DFT results

We ran DFT-r2SCAN on CeLiOSe (space group #129) and found that its mean atomic volume is 18.5 Å3/atom. We ran r²SCAN+rVV10 on NpTl$_4$S$_4$ (space group #12) and found that its absolute local spin moment on Np including SOC is 2.78 μ_B and its net spin magnetisation including spin-orbit coupling is 2.87 μB per formula unit.